Compound	System	Functional	Remark	Result
acac ligand transfer from adsorbed Rh(acac)2 to the Rh(111) surface leaving adsorbed Rh(acac)	acac: acetylacetonate	rev-vdW-DF2	this method puts whole depositions too far uphill	reaction energy (each species adsorbed separately) 0.80 eV
the reaction TiF2* → TiF* + F* on Al-terminated Al3Ti(110)	-	rev-vdW-DF2	this method puts whole depositions too far uphill	reaction energy (each species adsorbed separately) 0.70 eV
Mo(110) (clean surface)	reaction [C6H17N2Si]* + Mo(cht)(CO)3 → [C6H17N2Si]Mo(cht)(CO)2* + CO (Mo(cht)(CO)3 = tricarbonyl(cycloheptatriene)molybdenum) at a full inhibitor layer of bis(dimethylamino)dimethylsilane (bound by SiMe2(NMe2)2 → SiC6H17N2* + ½ H2; 2.0 per nm²), 1.54 nm² supercell	optB88-vdW//r²SCAN+rVV10	not checked against measurements	reaction energy (from the separated reactants to the adsorbed products) 0.60 eV; reaction energy (from the separated reactants to the separated products) 0.80 eV
W(110) (clean surface)	reaction [C2H6N]* + HfCpCl3 → Cl* + [C2H6N]Hf(C5H5)Cl2 (HfCpCl3 = trichloro(cyclopentadienyl)hafnium) at a full inhibitor layer of bis(dimethylamino)dimethylsilane (bound by SiMe2(NMe2)2 → SiC4H12N* + C2H6N*; 1.3 per nm²), 1.48 nm² supercell	optB88-vdW//r²SCAN+rVV10	not checked against measurements; the separated products may be too high	reaction energy (from the separated reactants to the separated products) -0.03 eV
SiI3N(CH3)2* dissociation to N(CH3)2* + SiI3* on Si-terminated TiSi2 (C54) (111)	-	r²SCAN+rVV10//rev-vdW-DF2	not checked against measurements	reaction energy (each species adsorbed separately) -0.81 eV
amorphous HfO2 film surface with an areal OH density of 6.7/nm²	reaction O-H* + HfCpCl3 → O-HfCl3* + CpH (HfCpCl3 = trichloro(cyclopentadienyl)hafnium), 1.19 nm² supercell	r²SCAN+rVV10	not checked against measurements; one patch of a glass that a learned potential made	reaction energy (from the separated reactants to the adsorbed products) -1.73 eV; reaction energy (from the separated reactants to the separated products) -1.42 eV; desorption energy of the gaseous product 0.31 eV
(111)-oriented silicon in which every top surface atom carries one F atom	etch step (*Si)2SiF2 + H2O(g) → (*Si)SiF2(OH) + *SiH (H2O breaking the Si-Si back bond; once the site has reacted with 1 F2), 1.15 nm² surface cell	rev-vdW-DF2//r²SCAN+rVV10	not checked against measurements; an adsorbed atom starts beneath the surface; other bonds change too	reaction energy (from the separated reactants to the product) -0.77 eV
decomposition of adsorbed Mo(NH)F to adsorbed MoF and NH over the Mo/N-terminated (001) surface of β-Mo2N	-	optB88-vdW//rev-vdW-DF2	this method puts whole depositions too far uphill	reaction energy (each species adsorbed separately) 0.47 eV